At the r2SCAN level, tetragonal Ru$_{2}$GeSi in P4/mmm, tetragonal shows a DOS within ~0.4 eV of E$_{F}$ of 0.169 states/eV per atom.
At the MACE-MPA-0 (machine-learned potential) level, the (11-20) surface of LiDyS2 in R-3m (3.9 Å film) shows a surface energy per unit area of 0.68 J/m².